DFT results

Q: What does DFT (PBEsol) give for Ti2RhGa3 [P63/mmc]?
A: The electronic density of states near the Fermi level (within about 0.4 eV) is 0.589 states/eV per atom.

Q: What does PBEsol+SOC give for the point defect Si_{Ir}[0] in UIrSi3 (uranium iridium silicide) [I4mm] (25-atom cell) (remark: doubtful)?
A: The electronic density of states near the Fermi level (within about 0.4 eV) is 1.203 states/eV per atom, the total spin magnetic moment of the cell is 6.981 μB, the max. atomic spin moment ms is 1.421 μB and the largest absolute orbital contribution to an atom's magnetic moment is 1.609 μB.